MgZn3O4 (R3m), -1.5% isotropic strain within the (10-10) plane by PBE → directionally averaged hole effective mass (harmonic mean) 0.582 m0, strain energy 3.404 meV/atom, average in-plane stress (tensile positive) -2.791 GPa